Crystal  Symmetry  System  Method  Remark  Result
amorphous SiO2 of ordinary density, built by bond switching  -  reaction Si-O + HF → Si-F + H-O of one molecule with one Si-O bond, mean over 3 typical bonds  rev-vdW-DF2 on r²SCAN+rVV10 geometries  the same calculation in r2SCAN+rVV10 missed its lab check on reaction energies; the glass is a bond-switching model  reaction energy (from the free gas and the empty glass, negative if favourable) 0.13 eV
OH- and NH-terminated β-Si<sub>3</sub>N<sub>4</sub>(0001) (6.0 OH/nm², 6.0 NH/nm²)  -  reaction Ru(PhEt)(Et-chd) → RuC8H12(H)* + C8H10* (addition of the surface's N-H to its Et-chd ligand and its Ru, with what it took from the surface in brackets, in which further bonds part too; Ru(PhEt)(Et-chd) = (1-ethyl-1,4-cyclohexadiene)(ethylbenzene)ruthenium), supercell area of 1.50 nm²  ωB97M-V//r²SCAN+rVV10  r2SCAN+rVV10 missed its lab check on barriers; a higher saddle may lie on the way; a lower path may exist; a spin crossing wasn't calculated; the slab has a lower form  activation barrier (from the adsorbed state) 2.80 eV; transition-state energy (relative to the separated reactants) 1.78 eV
two-atom system of uncharged O and Pt in free space  -  spin-polarized (unrestricted), lowest state found  scalar-relativistic r²SCAN  -  expectation value of S² (0.5 Å apart) 2.02; expectation value of S² (0.6 Å apart) 2.02; expectation value of S² (0.7 Å apart) 2.02; expectation value of S² (0.8 Å apart) 2.01; expectation value of S² (0.9 Å apart) 2.00; expectation value of S² (1 Å apart) 2.01
amorphous SiBCN with 8% H (modelled as Si28B24N54C8H10)  -  reaction Si-C + H2 → Si-H + H-C of one molecule with one Si-C bond, at one 1.9 Å bond picked as typical, with the attacked Si bonded to 2 N and 2 C, and the leaving C to 2 B and 2 Si at angles of 95°, 115° and 130° to the bond  r²SCAN+rVV10  this method missed its lab check on reaction energies; the glass is a bond-switching model; this glass's gap and easiest reactions may be those of defects  reaction energy (from the free gas and the empty glass, negative if favourable) 1.41 eV
lone Bi adatom on a suspended 1H-MoS<sub>2</sub> sheet, one layer thick, with a 21.8° tilt boundary of pentagons and heptagons with Mo-Mo bonds  -  where the adatom comes to rest  r²SCAN+rVV10  this method missed its lab check  distance from the sheet's mid-plane 2.53 Å
reaction Ru(dmbd)(CO)3* + O* → Ru(CO)3* + CH3C(CH2)C(CH2)(CH3)O* on Ru(0001)  -  dmbd: 2,3-dimethylbutadiene  harmonic transition-state theory on RPBE//rev-vdW-DF2  a ligand is bound by another atom than usual; only an estimate, as no saddle converged  log10 of the forward rate constant in s⁻¹ (200 °C, per site at unit coverages) -12.4; log10 of the forward rate constant in s⁻¹ (300 °C, per site at unit coverages) -7.7; log10 of the forward rate constant in s⁻¹ (400 °C, per site at unit coverages) -4.4
Mo(CH<sub>2</sub>CHCHCH<sub>2</sub>)<sub>2</sub>/Mo(110) adsorption system  -  -  optB88-vdW//rev-vdW-DF2  the same calculation in rev-vdW-DF2 missed its lab check  formation energy (against Mo(s), CH4(g) and H2(g)) 5.12 eV
h-boron nitride  #194  complex formed by hydrogen in an interstitial position and a nitrogen vacancy defect, at the measured lattice, charge +1, spin 1/2, about Cs symmetry, nucleus: B with 1 H at 1.22 Å and 2 N at 1.42 Å, 2.77 Å from the atom with the most spin  DD-PBE0 on HSE06 geometries  this charge is never the stable one  isotropic ¹¹B hyperfine coupling a 84.6 MHz; axial ¹¹B hyperfine coupling b (A∥ = a + 2b) 9.21 MHz; quadrupole coupling eQVzz/h of ¹¹B 4.12 MHz; net spin on the atom (in its Voronoi cell) 0.058 electrons
Ba-substituted rocksalt MgO (1 Ba_Mg per 16-f.u. cell)  -  stress σ = 0  DFT-PBEsol  not checked against measurements  energy relative to 0.937 rock-salt MgO + 0.063 rock-salt BaO 265.6 meV per formula unit
interstitial H in amorphous In-Ga oxide (In:Ga = 1:1)  -  180-atom sample no. 6  HSE06 + transition-state theory with r²SCAN prefactors  a learned potential made the glass; the activation energy is too high, to judge by measurements  activation energy of the defect's diffusivity (charge +1, 100 to 400 °C) 1.44 eV; log10 of the diffusivity's Arrhenius prefactor in cm²/s (charge +1, 100 to 400 °C) -1.0
gaseous GaMeF2⁻  -  doublet, anion of: difluoro(methyl)gallium  ωB97X-D3(BJ)  -  Hirshfeld charge on the Ga atom 0.15 e; Hirshfeld charge on the methyl ligand -0.30 e; Hirshfeld charge on each F atom -0.42 e; Hirshfeld spin population on the Ga atom 0.75; Hirshfeld spin population on the methyl ligand 0.15; Hirshfeld spin population on each F atom 0.05
an O vacancy with added 2 H near the interface of amorphous Al2O3 on amorphous InGa3Zn2O8  -  4.9 Å into the amorphous InGa3Zn2O8 from interface 1  HISS  one site in one model; a lower structure may be missing; the passivant doesn't stay bonded at the defect; not checked against measurements  binding energy (positive if bound) relative to 2 free H atoms (charge +2 before and after) 5.31 eV